With HSE06 hybrid DFT, we obtain for trigonal Zn₂CaP₂ (P3̄m1, trigonal) a computed least direct gap of 1.87 eV.